Computed values

Q: What does PBEsol give for Ca$_3$LaRh$_4$Sn$_8$ (Cm)?
A: The density of states within about 0.4 eV of the Fermi level is 0.413 states/eV per atom, the highest zone-centre vibration of the computed cell is 194.6 cm⁻¹ and the energy of mixing from CaRhSn2 and LaRhSn2 in the Cmcm structure is -0.382 meV/atom.

Task: estimate the r2SCAN result for a $\mathrm{Sr_{La}}$ center in CLaSc (Pmmn) (substituted fraction x = 1/12).
Answer: substitution energy 0.49 eV

Q: What does r2SCAN give for a neutral $\mathrm{V_{Zn}}$ center (site 1 of 2) in Pd$_5$TaZn$_4$ (P4/mmm) (40 atoms/cell)?
A: The density of states within about 0.4 eV of the Fermi level is 0.331 states/eV per atom.

Task: estimate the HSE06 result for a (11-20)-oriented surface of Al$_3$As$_5$BGa (R3m) (7.8 Å thick layer).
Answer: ionization potential 5.60 eV

Q: What does SevenNet-0 (machine-learned potential) give for Zn substituting for Pt (next to 6 Y) in Y6Pt13Ga4 (Im-3m) (1 in 26)?
A: The substitution energy is 1.69 eV.

Q: What does r2SCAN give for a (101)-oriented surface of Ag$_4$CuLa$_5$ (P4/mmm) (14.5 Å thick layer)?
A: The density of states within about 0.2 eV of the Fermi level is 0.893 states/eV per atom.

Q: What does PBEsol give for a neutral $\mathrm{V_{Si}}$ center (6-fold site) in Hf$_2$Ni$_4$Si$_4$Zr (C2/m) (33 atoms/cell) (remark: doubtful: a label or description may not fit the structure that was computed)?
A: The density of states within about 0.4 eV of the Fermi level is 0.453 states/eV per atom.

Q: What does r2SCAN give for a $\mathrm{Hf_{Ta}}$ center in BIr$_6$Ta$_2$ (Fm-3m) (substituted fraction x = 1/8)?
A: The density of states within about 0.4 eV of the Fermi level is 0.448 states/eV per atom.